DFT results

DFT-PBEsol predicts that WC-type niobium mononitride [P-6m2] (+2% biaxial strain in the (0001) plane, other dimensions held) has an average nearest-neighbor distance ⟨dNN⟩ of 2.241 angstrom, a distance from nitrogen to the closest atom in its first coordination shell of 2.241 angstrom and a maximum first-shell bond length around nitrogen of 2.241 angstrom.
DFT-r2SCAN gives ordered W0.75Mo0.25Ge0.25Si1.75 [Pmm2] (+2.25% shear strain between [001] and [010]) an average nearest-neighbor distance ⟨dNN⟩ of 2.584 angstrom, a distance from tungsten to the closest atom in its first coordination shell of 2.589 angstrom and a maximum first-shell bond length around tungsten of 2.681 angstrom.
DFT (LDA) gives Ni2SiTeY2 [R3m] (-3% biaxial strain in the (0001) plane, other dimensions held) an average nearest-neighbor distance ⟨dNN⟩ of 2.514 angstrom, a distance from yttrium to the closest atom in its first coordination shell of 2.424 angstrom and a maximum first-shell bond length around yttrium of 3.083 angstrom.
DFT-PBE gives a two-dimensional crystal of TaTe2 (tantalum(IV) telluride) an average nearest-neighbor distance ⟨dNN⟩ of 2.809 angstrom, a thickness t measured between outermost atomic centres of 3.653 angstrom, an a of 3.697 angstrom and an average of the 3 shortest interatomic distances from the Te site of 2.809 angstrom.